DFT results

* In2H2Cl3F (Fmmm): PBE (remark: doubtful: the cell and its end members may not have kept one structure) ΔH_mix relative to InHF₂ (P4/mmm) and InHCl₂ (P4/mmm) 27.56 meV per atom